Computed values

N2NbTa (space group No. 10), under 6 GPa pressure | LDA | volume 10 Å³ per atom